DFT results

- Ge4SSe3 (No. 2), Ag_Ge, an ordered alloy, on the 2i site with 1 S + 2 Se neighbours at a mean 2.53 Å, with the pure elements as reservoirs: r2SCAN+rVV10 with HSE06 band edges (remark: not checked against measurements) formation energy with the Fermi level at midgap 0.27 eV, q minimizing the formation energy E_f(q) at EF = Eg/2 above the VBM -1 e